Simulation summary

Q: What does r²SCAN on a learned potential's paths give for migration of the Zr vacancy in Ge3Zr5 (P6_3/mcm) (path: the easiest)?
A: The migration energy barrier is 1.69 eV.

Task: estimate the r²SCAN+rVV10 with HSE06 band edges result for the H interstitial (H_i) in NaP15 (P-1) (defect formation energy minimized over growth conditions).
Answer: E_form at the VBM (q = +1) -0.08 eV, E_form at the VBM (q = 0) 1.89 eV and E_form at the VBM (q = -1) 2.87 eV

Q: What does r²SCAN with HSE06 band edges give for an Al-for-Mg substitution (AlMg) in As2CaMg2 (P-3m1) (defect formation energy minimized over growth conditions)?
A: The E_form at the VBM (q = +1) is -0.85 eV and the E_form at the VBM (q = 0) is 1.03 eV.

Q: What does r2SCAN give for the GeNiV (001) surface (Pnma) (V termination above Ge)?
A: The work function is 4.14 eV.